Computed values

When HfZr3Si8 (Pm) is calculated with DFT (PBEsol), the volume is 16.2 Å³/atom.
We ran r²SCAN+SOC on tetragonal HgCu2Sc3 (#123) and found that its volume is 18.3 Å³/atom.
We ran MS1 on IrMoO$_6$Ru (P3m1) (biaxially strained by -3.6% in the (0001) plane, cell otherwise fixed) and found that its net moment is 0.20 μB/atom.
We ran SevenNet-l3i5 (machine-learned potential) on Ni$_5$PTl (P4/mmm) and found that its lowest optical phonon at the zone centre (negative if imaginary) is 88.87 cm⁻¹.